DFT results

Within r2SCAN molecular dynamics, the recoil ejection of Hf from the surface of initially clean monoclinic HfO<sub>2</sub>(-111) with 0.8 S per nm² substituted for O (Hf given 17.93 eV along the outward surface normal, 5 Hf-O and 1 Hf-S bonds to the rest of the surface, Δz = 1.13 Å below the highest atom, 1.31 nm² cell, 0 K, single run) is found to have a ΔPE at 129.43 fs of 12.49 eV, a ΔPE at 170.8 fs of 14.17 eV, a ΔPE at 231.33 fs of 14.47 eV and a ΔPE at 284.56 fs of 14.30 eV.

The complex of off-centre F_Mo with one N interstitial in molybdenum (#229) (108-site supercell, F–N distance 2.66 Å, no shared host neighbors, F coordinated by 4 Mo and N by 5 Mo) was studied in r2SCAN, where its relaxation volume change ΔV<sub>rel</sub> on pairing equals 0.5 Å3, its largest displacement among the host lattice atoms equals 0.38 angstrom, its F Bader charge equals -0.78 e, its d<sub>min</sub>(F-Mo) equals 2.20 angstrom, its F off-site displacement equals 1.07 angstrom and its N Bader charge equals -1.42 e.